Simulation summary

Boltzmann equation in r²SCAN+U run on Li2NiGe3O8 (P4332) finished: relative contribution of phonon coherences to the lattice thermal conductivity at 300 K (BTE, r2SCAN+U) = 4.83 %, mean relative phonon linewidth at 300 K (r2SCAN+U) = 1.1 %
Boltzmann equation in r²SCAN run on Be₂SiO₄ (Pc), temperature: 300 finished: isotropic average of the lattice thermal conductivity tensor at 300 K (Boltzmann transport, r2SCAN meta-GGA) = 77.30 W/(m·K), lattice thermal conductivity along the least conductive direction at 300 K (BTE, r2SCAN) = 60.34 W/(m·K), r2SCAN Boltzmann-transport lattice thermal conductivity anisotropy (highest/lowest direction) at 300 K = 1.59, mean fractional phonon linewidth at T = 300 K from r²SCAN Boltzmann transport calculations = 0.33 %, proportion of κL due to wave-like phonon tunnelling at 300 K (Boltzmann equation, r2SCAN) = 0.23 %
r²SCAN+rVV10 run on Nb₂NaRbSe₄ (P6₃/mmc) finished: V/N = 21.9 Å3/atom
optB86b-vdW run on Ti₂CH₂ (P3̄m1) finished: density ρ = 4.41 g/cm^3, decomposition energy (negative if stable) = 46 meV per atom, electronic DOS g(EF) = 0.22 per eV per atom